DFT-r2SCAN predicts that Zn2Cu [P4/nmm, tetragonal] (ε_biax = -1.2% in the (001) plane) (remark: doubtful) has an energy difference ΔE with respect to the unstrained lattice of 0.868 meV atom⁻¹.
r2SCAN+rVV10+SOC predicts that LaH2I [P-3m1, trigonal] (under +1.8% shear between [11-20] and [0001]) has an energy difference ΔE with respect to the unstrained lattice of 0.180 meV atom⁻¹ and a tangential stress of 0.154 GPa.
DFT (LDA) gives MgHgZnSe3 [P3m1, trigonal] (-3% (11-20) biaxial strain, out-of-plane dimension fixed) an energy difference ΔE with respect to the unstrained lattice of 19.11 meV atom⁻¹ and a direction-averaged in-plane stress σ_ip (positive for tension) of -4.253 GPa.
DFT-r2SCAN predicts that Ga2AlNP2 [Imm2, orthorhombic] (-3% (001) biaxial strain, out-of-plane dimension fixed) has an energy difference ΔE with respect to the unstrained lattice of 26.73 meV atom⁻¹ and a direction-averaged in-plane stress σ_ip (positive for tension) of -9.076 GPa.
r2SCAN+D3(BJ) gives TiPtS3Se [P3m1] (+1.6% biaxial strain in the (0001) plane, other dimensions held) an energy difference ΔE with respect to the unstrained lattice of 6.040 meV atom⁻¹ and a direction-averaged in-plane stress σ_ip (positive for tension) of 2.978 GPa.
r2SCAN+rVV10 gives SnB2TiO6 [R-3, rhombohedral] (ε_biax = +1.6% in the (11-20) plane) an energy difference ΔE with respect to the unstrained lattice of 4.012 meV atom⁻¹ and a direction-averaged in-plane stress σ_ip (positive for tension) of 3.572 GPa.
DFT-r2SCAN predicts that ZnCdSSe [Cm, monoclinic] (ε_biax = -1% in the (001) plane) has an energy difference ΔE with respect to the unstrained lattice of 1.273 meV atom⁻¹ and a direction-averaged in-plane stress σ_ip (positive for tension) of -0.859 GPa.
CHGNet 0.3.0 (machine-learned potential) gives CrTiSi3C5 [P3m1, trigonal] (ε_biax = -0.5% in the (0001) plane) an energy difference ΔE with respect to the unstrained lattice of 0.480 meV atom⁻¹ and a direction-averaged in-plane stress σ_ip (positive for tension) of -0.945 GPa.
PET-OMat-S (machine-learned potential) gives Nb8Ag [I4/mmm, tetragonal] (ε_biax = -0.5% in the (001) plane) an energy difference ΔE with respect to the unstrained lattice of 0.571 meV atom⁻¹ and a direction-averaged in-plane stress σ_ip (positive for tension) of -1.006 GPa.
PET-OMAD-S (machine-learned potential) predicts that MgZn3Se3Te [Amm2, orthorhombic] (ε_biax = +1.5% in the (001) plane) has an energy difference ΔE with respect to the unstrained lattice of 2.018 meV atom⁻¹ and a direction-averaged in-plane stress σ_ip (positive for tension) of 0.860 GPa.
PET-MAD-S 1.6 (machine-learned potential) predicts that CsKPdCl4 [Pmmm] (+3% biaxial strain in the (001) plane) has an energy difference ΔE with respect to the unstrained lattice of 4.777 meV atom⁻¹ and a direction-averaged in-plane stress σ_ip (positive for tension) of 0.725 GPa.
DFT-r2SCAN predicts that MgSnN2 [I-42d, tetragonal] (-2% [100] uniaxial strain) has an energy difference ΔE with respect to the unstrained lattice of 1.608 meV atom⁻¹ and an axial stress under uniaxial loading (tensile positive) of -1.694 GPa.
DFT-PBEsol predicts that α-quartz GeO2 [P3121] (-1.5% biaxial strain in the (0001) plane) has an energy difference ΔE with respect to the unstrained lattice of 1.316 meV atom⁻¹ and a direction-averaged in-plane stress σ_ip (positive for tension) of -1.048 GPa.
DFT-PBEsol gives ordered Si0.3Ge0.7 [R3m, rhombohedral] (+2% (0001) biaxial strain, out-of-plane dimension fixed) an energy difference ΔE with respect to the unstrained lattice of 10.14 meV atom⁻¹ and a direction-averaged in-plane stress σ_ip (positive for tension) of 3.537 GPa.
PET-MAD-S 1.6 (machine-learned potential) gives Al3NP2 [P-4m2] (+1.5% uniaxial strain along [001]) an energy difference ΔE with respect to the unstrained lattice of 1.209 meV atom⁻¹ and an axial stress under uniaxial loading (tensile positive) of 1.632 GPa.
DFT-PBEsol gives InGa2Al3Sb6 [P3m1, trigonal] (ε_biax = +1% in the (11-20) plane) an energy difference ΔE with respect to the unstrained lattice of 1.704 meV atom⁻¹ and a direction-averaged in-plane stress σ_ip (positive for tension) of 0.900 GPa.
Hartree-Fock gives Cu2HgZrSe2Te2 [Fmm2, orthorhombic] (+2% (100) biaxial strain, out-of-plane dimension fixed) an energy difference ΔE with respect to the unstrained lattice of 4.797 meV atom⁻¹ and a direction-averaged in-plane stress σ_ip (positive for tension) of 1.112 GPa.
PET-MAD-S 1.6 (machine-learned potential) predicts that 2H-GaP (ε_biax = -1.5% in the (11-20) plane) has an energy difference ΔE with respect to the unstrained lattice of 5.006 meV atom⁻¹ and a direction-averaged in-plane stress σ_ip (positive for tension) of -2.700 GPa.
vdW-DF3-opt1 gives Mg3BN3 [P4/mmm] (-1% uniaxial strain along [001]) an energy difference ΔE with respect to the unstrained lattice of 0.985 meV atom⁻¹ and an axial stress under uniaxial loading (tensile positive) of -2.590 GPa.
DFT-r2SCAN predicts that PbSnSSe [R3m] (-3% biaxial strain in the (0001) plane, other dimensions held) (remark: doubtful) has an energy difference ΔE with respect to the unstrained lattice of 20.08 meV atom⁻¹.
PET-OMat-S (machine-learned potential) predicts that Y4AsP2Se [P2/m, monoclinic] (ε_biax = -0.75% in the (001) plane) has an energy difference ΔE with respect to the unstrained lattice of 1.181 meV atom⁻¹ and a direction-averaged in-plane stress σ_ip (positive for tension) of -1.080 GPa.
SevenNet-l3i5 (machine-learned potential) predicts that VCrIr3Mn3 [P-6m2, hexagonal] (-2% [11-20] uniaxial strain) has an energy difference ΔE with respect to the unstrained lattice of 2.185 meV atom⁻¹ and an axial stress under uniaxial loading (tensile positive) of -2.833 GPa.
DFT-PBEsol predicts that SrPdH6 [R-3m, rhombohedral] (-1.5% [0001] uniaxial strain) has an energy difference ΔE with respect to the unstrained lattice of 0.372 meV atom⁻¹ and an axial stress under uniaxial loading (tensile positive) of -0.807 GPa.
rVV10 predicts that CdI2-type SnSe2 (+4.5% [11-20] uniaxial strain) has an energy difference ΔE with respect to the unstrained lattice of 10.82 meV atom⁻¹ and an axial stress under uniaxial loading (tensile positive) of 2.595 GPa.
DFT-r2SCAN gives Cu3TaS2Te2 [Cmm2, orthorhombic] (+3% [010] uniaxial strain, lateral dimensions fixed) an energy difference ΔE with respect to the unstrained lattice of 4.328 meV atom⁻¹ and an axial stress under uniaxial loading (tensile positive) of 1.924 GPa.
rev-vdW-DF2 gives InS [R-3m, rhombohedral] (-3% (0001) biaxial strain, out-of-plane dimension fixed) an energy difference ΔE with respect to the unstrained lattice of 15.79 meV atom⁻¹ and a direction-averaged in-plane stress σ_ip (positive for tension) of -3.248 GPa.
SevenNet-l3i5 (machine-learned potential) gives TiV4W [F-43m, cubic] (ε_biax = -1% in the (001) plane) an energy difference ΔE with respect to the unstrained lattice of 1.896 meV atom⁻¹ and a direction-averaged in-plane stress σ_ip (positive for tension) of -2.100 GPa.
optB88-vdW gives hexagonal-diamond Ge [P63/mmc] (-2% uniaxial strain along [1-100]) an energy difference ΔE with respect to the unstrained lattice of 3.216 meV atom⁻¹ and an axial stress under uniaxial loading (tensile positive) of -2.198 GPa.
DFT-r2SCAN predicts that HfS [I4_1md, tetragonal] (ε_biax = -3% in the (001) plane) has an energy difference ΔE with respect to the unstrained lattice of 33.45 meV atom⁻¹ and a direction-averaged in-plane stress σ_ip (positive for tension) of -10.85 GPa.
LAK gives Li2TlPO4 [I-42m, tetragonal] (-1.5% [100] uniaxial strain) an energy difference ΔE with respect to the unstrained lattice of 0.029 meV atom⁻¹ and an axial stress under uniaxial loading (tensile positive) of -0.252 GPa.
DFT-r2SCAN gives Y6MoO12 [R-3, rhombohedral] (+3% [11-20] uniaxial strain, lateral dimensions fixed) an energy difference ΔE with respect to the unstrained lattice of 8.521 meV atom⁻¹ and an axial stress under uniaxial loading (tensile positive) of 6.449 GPa.
DFT-HSE06 predicts that Ga5Al2SbAs6 [R3m, rhombohedral] (+3% [11-20] uniaxial strain, lateral dimensions fixed) has an energy difference ΔE with respect to the unstrained lattice of 8.969 meV atom⁻¹ and an axial stress under uniaxial loading (tensile positive) of 3.894 GPa.